DFT results

Mo(C₆H₆)₂ adspecies on the Si termination of Mo₃Si(110) by rev-vdW-DF2 → r_max(Mo–C), adsorbate-internal bonds 2.29 Å, C–C bond length in the adsorbate 1.42 Å